{"formula": "Rh₂NiAl", "sg": "Fm-3m, no. 225", "xc": "GGA-PBEsol", "remark": "without LO-TO splitting", "highest zone-center phonon [cm-1]": 314}
{"formula": "Ti3Mo2Zn", "sg": "P4/mmm", "xc": "PET-OMat-S (machine-learned potential)", "remark": "without LO-TO splitting", "highest zone-center phonon [cm-1]": 278}